Computed values

crystal  symmetry  system  theory  E_vac − E_F [eV]  expt.
Cr2GeC (10-17)  #166  -  DFT (r2SCAN)  4.33  -
TiTa3Si2 (1 1 3)  #65  -  DFT-PBEsol  4.38  -
RhPd4Ga2Ge (2 0 1)  #55  -  r2SCAN+rVV10  4.92  -
Ni2MnGa (2 1 3)  #139  -  DFT (r2SCAN)  4.38  -
W2Mo2C3  P63/mmc  (20-21) surface  DFT (r2SCAN)  4.90  -
RbY3S4  R-3m  (01-18) surface  r2SCAN+rVV10  2.19  -
LiHfCu4 (1 1 0)  #216  -  DFT (r2SCAN)  4.26  -
Ni3PdAu2 (0 0 1)  #12  -  DFT (r2SCAN)  4.87  -
Fe2Co3Pd5 (1 0 5)  #123  -  DFT (r2SCAN)  4.91  -
Ir6BeZnGa4  P4mm  (110) surface  DFT (r2SCAN)  5.08  -
CoSi2  P4/mmm  (001) surface  DFT (r2SCAN)  5.61  CoSi2 (Fm-3m): work function = 4.62 eV (polycrystal)
CoFeN (2 1 0)  #99  -  DFT (r2SCAN)  4.13  -
SrSn2Bi (0 4 1)  #63  -  r2SCAN+rVV10  3.89  -
SrB3C3 clathrate (3 2 1)  -  -  DFT (r2SCAN)  4.12  -
Pd2GaSn3  Pcca  (101) surface  DFT (r2SCAN)  4.35  -
Li2Ca9Sn3O4 (0 1 0)  #65  -  r2SCAN+rVV10  1.83  -
Rh3Sn2B  P6/mmm  (10-10) surface  DFT-PBEsol  4.09  -
Hf4TaN4 (3 1 0)  #87  -  DFT (r2SCAN)  2.74  -
SrIr2As2 (0 0 1)  #139  -  DFT (r2SCAN)  1.74  -
Cu7Al2O10 (1 0 0)  #12  -  DFT-PBEsol  5.08  -
Sc15Hf6Hg4Cd2B36 (0 0 1)  #12  -  DFT (r2SCAN)  4.31  -
LiTi4Ta14Re16Bi4  P4/mmm  (001) surface  DFT (r2SCAN)  2.56  -
LiTi2SiO2 (0001)  #194  -  DFT (r2SCAN)  1.47  -
FeCoSi2  P21  (20-1) surface  DFT (r2SCAN)  4.90  -